{"compound": "Ba2SrFe2PbO9", "space_group": "#164", "method": "LAK", "remark": "doubtful: it includes the strain energy of another functional's geometry", "alloy formation enthalpy from the P-3m1 parent compounds Ba3Fe2PbO9 and Sr3Fe2PbO9 [meV atom⁻¹]": -1.370}